Simulation summary

Task: estimate the LAK with a full core hole on r2SCAN geometries result for an O atom (of a hydroxyl; neighbours Zn at 2.05 Å (which has 5 O), In at 2.26 Å (6 O), In at 2.27 Å (6 O); H at 0.968 Å; 0.97 Å from the defect) at interstitial H (charge +1; as a hydroxyl; nearest metals Zn at 2.5 Å, In at 2.7 Å, In at 2.8 Å, In at 2.8 Å and In at 3.4 Å) in amorphous 10:1:1 indium-gallium-zinc oxide (1 eV broadening, energy scale calibrated to ZnO's measured peak) (remark: such values missed their lab check; a learned potential made the glass).
Answer: oxygen K-edge photoabsorption onset (defined by σ reaching 0.25 Mb) 533.07 eV, center of gravity of the O K-edge absorption from 528 to 548 eV 539.08 eV, oxygen K-edge absorption peak energy (1st of 2 peaks) 536.0 eV and O K-edge XAS peak position (peak 2 of 2) 540.6 eV